DFT results

When Fe on Ga's site next to O on N's site in wurtzite GaN [P63mc] (charge +1, spin 5/2, about Cs symmetry, nucleus: Ga with 4 N at 1.94 to 1.96 Å, 3.18 Å from the atom with the most spin, mean of 2 alike) is calculated with HSE06 (remark: the isotropic part lacks core polarization), the ⁶⁹Ga isotropic hyperfine coupling is 6.45 MHz and the anisotropic part (A∥ − a_iso)/2 of the ⁶⁹Ga hyperfine interaction is 1.17 MHz.